Calculated properties

crystal & space group & system & method & remark & result \\
\hline
WMoSe3Te & C2/m & - & vdW-DF2 & - & mean electron effective mass 0.62 m_e \\
Ta2O5 & Cmmm, #65 & N(O) (site 2 of 3), 20% N & GGA-PBE & doubtful & lattice constant b 13.25 Å \\
Cd3Mg3Zn2S5Se3 & Cm & - & PET-MAD-S 1.6 (machine-learned potential) & - & volume 24.1 Å³/atom \\
ScCu2GaO4 & P-3m1, #164 & (11-20) surface plane, 4.6 Å film & r2SCAN meta-GGA & - & surface energy 1.20 J/m2 \\
Bi2InSbS2Te4 & - & neutral Bi-on-S antisite (next to 3 Bi, 2 In and 1 Sb) in a sheet, 20-atom cell & r2SCAN meta-GGA & doubtful & work function 5.11 eV \\
1T-SnSe2 & - & sheet, 3 layers & PBE+D3(BJ) & - & mean distance to the nearest neighbour 2.726 Å; height between the outermost atoms 15.24 Å; mean spacing of the layers 6.023 Å \\
GaBP2 & P-4m2, #115 & Si(Ga), 25% Si & DFT-LDA & - & calculated gap between filled and empty levels 0.000 eV \\
La3AgSiS7 & P6_3, #173 & La(i)^{0}, 24-atom cell, from the pure elements & DFT-LDA & - & formation energy 1.32 eV \\
MgV2O6 & C2/m & neutral V vacancy, 27-atom cell, from the pure elements & DFT-LDA & doubtful: it includes the strain energy of another functional's geometry & formation energy 11.49 eV \\
ordered Sn0.5Ge0.5O2 & P2_1/c, #14 & (001) surface plane, 7.4 Å film & HSE06 hybrid DFT & - & electron affinity 6.26 eV \\
ZnAl2O4 spinel & - & Va(Zn)^{0}, 28-atom cell & r2SCAN meta-GGA & - & net spin moment of the cell 2 μB; largest spin moment on one atom 0.407 μB \\
TiWAl6 & C2/m, #12 & Ga(Al) (next to 8 Al, 2 Ti and 2 W), 1 in 18 & LAK & - & density of states within about 0.4 eV of the Fermi level 0.220 states/eV per atom \\
YInP2 & R-3m, #166 & (11-20) surface plane, 8.0 Å film & PET-OMat-S (machine-learned potential) & - & surface energy 0.76 J/m2 \\
BaAl2Te4 & I422, #97 & (100) surface plane, 8.5 Å film & GGA-PBEsol & - & calculated band gap 2.05 eV \\
NbWS2Se2 & P3m1, #156 & S(Se)^{0} (next to 3 W), 24-atom cell, from the pure elements & DFT-LDA & doubtful: it includes the strain energy of another functional's geometry & formation energy -0.74 eV \\
VCo2Si6 & P-3m1, #164 & - & GGA-PBE & - & density of states within about 0.4 eV of the Fermi level 0.427 states/eV per atom \\
YIn2Cu3O6 & C2/m & (010) surface, 5.1 Å film & GGA-PBEsol & - & mean distance to the nearest neighbour 1.878 Å; distance between the film's outermost nuclei 3.340 Å; shortest distance between two atoms 1.778 Å \\
In3GaTe2Se2 & P3m1, #156 & Ga(i)^{0}, 32-atom cell, from the pure elements & revPBE+D3 & doubtful: it includes the strain energy of another functional's geometry & formation energy 1.34 eV \\
Cu2Sb-type MnAlGe & P4/nmm & (100) surface, 5.8 Å film & PET-OMat-S (machine-learned potential) & - & surface energy 1.35 J/m2 \\
TaTi3Si3Ge & Pmm2, #25 & - & r²SCAN+SOC & - & density of states within about 0.4 eV of the Fermi level 0.523 states/eV per atom \\
Sn4Si7Ge & Cm, #8 & - & GFN1-xTB (tight binding) & - & shear modulus (Hill average) 27.95 GPa; Young's modulus (Hill average) 74.25 GPa; highest zone-centre vibration of the computed cell 483.3 cm⁻¹; energy of mixing from SnSi2 and SnGe2 in the Cm structure -49.72 meV/atom; Poisson's ratio (Hill average) 0.329; Vickers hardness (empirical estimate) 4.220 GPa \\
alpha-ZrSi & Pnma, #62 & Va(Si)^{0}, 32-atom cell & DFT-LDA & - & density of states within about 0.4 eV of the Fermi level 0.459 states/eV per atom \\
As2Se3 & P21/c & sheet, 2 layers & PBE+D3(BJ) & - & electron affinity 3.98 eV \\
VAlBi & P3112 & (0001) surface, 7.2 Å film & vdW-DF-cx & - & surface energy 1.03 J/m2 \\